Ta2VFe (P4/mmm, #123), Fe-site Pt, substitution level 1/8 by DFT-r2SCAN (remark: doubtful) -> unit cell dimension a 3.110 Å, unit cell dimension c 6.250 Å, average nearest-neighbor distance at the 8-coordinate dopant site 2.742 Å, lattice volume change on a per-atom basis 0.844 %
Fr2VOF5 (I4mm), (100) surface, 6.3 Å film by DFT-PBEsol -> VBM depth below vacuum 7.44 eV